First-principles data

Compound; Space group; Theory; Highest magnetic moment on any atom [μB]; Js [T]; Spin polarization ratio at the Fermi energy (absolute value) [%]; FM stabilisation energy against the most favourable competing order [meV per magnetic atom]
PtCo₈; No. 139; DFT-r2SCAN; 2.01; 1.75; 62; 213
WVTi₂; No. 216; DFT-r2SCAN; 1.13; 0.44; 4; 39
Co₃Ge₂; No. 62; DFT-r2SCAN; 1.34; 0.00; 0.00; -46
Sn₂MoNb₄Ti; No. 160; DFT-r2SCAN; 0.43; 0.08; 23; 5